DFT results

Within RPBE on r²SCAN geometries, Pt<sub>Al</sub> in rhodium aluminide (space group Pm-3m) (Δμ<sub>i</sub> ≤ 0 and vacancy E<sub>f</sub> ≥ 0 as the only bounds on the rich limits, no limits from other compounds) (remark: not checked against measurements) is found to have a heat of solution of bulk platinum at the Rh-rich limit of 0.14 eV and a heat of solution of bulk platinum at the Al-rich limit of 1.73 eV.
the reaction Mo(C6H6)2* → Mo(cyclo[CCHCHCHCHCH])(C6H6)* + H* on Si-terminated tetragonal MoSi2(112) precovered with 4.8 H per nm² (in-plane cell area 1.65 nm²) was studied in harmonic transition-state theory on optB88-vdW//rev-vdW-DF2 (remark: the same calculation in rev-vdW-DF2 missed its lab check on clean surfaces' barriers; the surface itself rearranges; any barrier to entering the layer is left out; may be too fast, as any rise to the separated fragments isn't counted), where its common logarithm of the reaction probability per surface collision from the gas phase at 300 °C, layer blocking not included equals -4.2.
Within r²SCAN+rVV10, monoclinic P21/c HfO<sub>2</sub> with 12.5% cation-site Eu doping and 3.12% of O sites vacant for charge compensation (no applied stress, one SQS realization with cell contents Hf<sub>28</sub>Eu<sub>4</sub>O<sub>62</sub>) is found to have a mean atomic charge of Eu from Bader analysis of 2.21 e.
Within LC-ωPBE-D3(BJ)/SMD//B3LYP-D4, H<sub>3</sub>PO<sub>4</sub>-mediated Zr–O bond scission in the ZrO<sub>2</sub> model cluster Zr(OH)<sub>3</sub>-OZr(OH)<sub>3</sub> in water (1 further explicit water, [etchant] = 1 M, path with the metal binding the incoming group first) (remark: this method missed its lab check; the metal has fewer neighbors than in many solids, so may react far more easily than its film; the metal may hold too few waters; ωB97M-V's barriers on metals are below measured ones; forms with a further bridge, which can be much lower, were left out) is found to have a Gibbs free energy barrier at 25 °C (largest rise from the reactants or any preceding minimum, including off-path minima) of 52.4 kJ/mol and a log10 of the reaction rate per bond in 1/s from the Eyring equation at 25 °C with 1 M etchant of 3.6.
Within RPBE-D3//r²SCAN+rVV10, SiH3(NiPr2) adsorbed on bare GaN(10-10) (coverage 1.01 per nm², intact) (remark: not checked against measurements; at best metastable, as a reacted form is lower in r2SCAN+rVV10) is found to have an E<sub>ad</sub> (negative values indicate attraction to the surface) of -1.08 eV.
Within PBE0-D3(BJ)//ωB97X-D3(BJ), the reactant-side complex in the gas-phase protolytic ligand exchange HfCl4 + (CH3)2NNH2 → Hf(CH3N(CH3)NH)Cl3 + HCl (singlet) (remark: not checked against measurements) is found to have a H − H(separated reactants) at 298 K of -104.1 kJ/mol.
Within r²SCAN molecular dynamics, the recoil ejection of Al from the surface of initially bare Al(110), then modified (added Cl: 4.4 per nm²) (kick along the outward normal to the Al atom, which has 7 Al-Al and 2 Al-Cl bonds to the surface and lies 2.12 Å below the highest atom, 0.90 nm² cell at 0 K, one trajectory after a recoil of 10.26 eV) is found to have a normal translational energy E<sub>n</sub> of Al at time 86.51 fs of 1.08 eV, a normal translational energy E<sub>n</sub> of Al at time 106.32 fs of 0.97 eV, a normal translational energy E<sub>n</sub> of Al at time 123.97 fs of 0.82 eV and a normal translational energy E<sub>n</sub> of Al at time 147.08 fs of 0.61 eV.
An O atom (bonded to 2 Ga and 1 Zn; 3.48 Å from the defect) at interstitial H (charge -1; as a hydroxyl; nearest metals In at 2.7 Å, In at 2.9 Å, Ga at 3.1 Å, Ga at 3.2 Å and In at 3.2 Å) in a-InGaZnO (In:Ga:Zn = 1:2:1) was studied in HSE06 on r²SCAN geometries (remark: such values missed their lab check; a learned potential made the glass; metals trap two of the electrons, and in HSE06 such forms are almost never as stable as charge +1; includes a lasting rearrangement of the glass), where its ¹⁷O QCC (C_Q) equals 5.65 MHz.